DFT results

amorphous SiO2 surface with OH at an areal density of 4.1 nm⁻², surface O atom (bonded to H and Si, and to In of the adsorbate; donating an H bond to O; 1.3 Å below the adsorbate-free surface's top heavy atom) beside intact adsorbed InMe3, surface coverage 0.69 nm⁻² by r²SCAN+rVV10 (remark: one small patch, and a learned potential made the glass; the surface is metastable, as it has a lower form) → oxygen–hydrogen bond length 0.97 Å, oxygen–silicon bond length 1.64 Å, bond length between surface O and adsorbate In 2.48 Å, H···O distance as donor D in D–H···O 2.28 Å